Calculated properties

clean Rh(111) vs. amorphous SiO2 with 4.1 OH/nm², initial uptake of RuO4 with no inhibitor, gas-phase precursor at a pressure of 10 Pa by transition-state theory on optB88-vdW//r2SCAN+rVV10 (no better than guessing on published processes) (remark: r2SCAN+rVV10 missed its lab check on sticking probabilities; first steps on ideal surfaces, not a film's selectivity; one patch of a glass that a learned potential made; the limits are for a further step that takes 1 s or no time; the slab has a lower form; this approach missed its lab check on selectivity; uptake on Rh(111) may be too high) -> lower bound on log10 of the ratio of uptake rates, Rh(111) to SiO2, at 150 °C 10.1, lower bound on log10 of the ratio of uptake rates, Rh(111) to SiO2, at 250 °C 9.0, lower bound on log10 of the ratio of uptake rates, Rh(111) to SiO2, at 350 °C 8.2, upper limit of the common logarithm of the uptake rate on Rh(111) divided by that on SiO2, 150 °C 22.2, upper limit of the common logarithm of the uptake rate on Rh(111) divided by that on SiO2, 250 °C 21.1, upper limit of the common logarithm of the uptake rate on Rh(111) divided by that on SiO2, 350 °C 20.3